Calculated properties

With harmonic transition-state theory on r²SCAN+rVV10//rev-vdW-DF2, we obtain for the Ir(acac)3* → Ir(CH3C(O)CC(CH3)O)(acac)2* + H* step on iridium (111) bearing 23.0 adsorbed B atoms per nm² (1.61 nm² cell, acac: acetylacetonate) (remark: the same calculation in rev-vdW-DF2 missed its lab check on clean surfaces' barriers; the layer has a lower arrangement that the search missed; the barrier may be too high, as the path starts above the reactants' lowest state; the search may have missed a lower arrangement of the layer; may be too fast, as any rise to the separated fragments isn't counted) a log10(k_1/s⁻¹), forward step, T = 200 °C of -3.5, a log10(k_1/s⁻¹), forward step, T = 300 °C of -0.8, a log10(k_1/s⁻¹), forward step, T = 400 °C of 1.1 and a reactive sticking coefficient at 300 °C (log10) of -1.9.